DFT results

Crystal  Case  Functional  Remark  Energy change from the bare film (per pair of charges put on the faces, taking up HF and giving off H2O, negative if favorable) [eV]
free-standing (101) slab of polar orthorhombic (Pca21) Hf₀.₅Zr₀.₅O₂ with 8 cation layers  c-axis polarization, Hf and Zr occupying alternate planes, 1×2 lateral cell, adsorbed F⁻ on the positive face and F on O sites on the negative face, each at a coverage of 3 per 74 Å²  PBEsol on r2SCAN+rVV10 geometries  not checked against measurements; includes the effect of the field from its faces' net charge; the bare film is only metastable  -3.148